Calculated properties

formula, symmetry, case, theory, result
Ba₂SnTiO₆, "P4/mmm, no. 123", "+1% [100] uniaxial strain, lateral dimensions fixed", PBEsol, mean distance to the nearest neighbour 2.170 Å; shortest distance from O to its first shell of neighbours 1.946 Å; longest distance from O to its first shell of neighbours 2.102 Å
Ga2B4N5P, P3m1, on the lattice of Al2B4N5P, rev-vdW-DF2, mean distance to the nearest neighbour 1.726 Å; mean distance from the Ga site to its 3 nearest neighbours 1.895 Å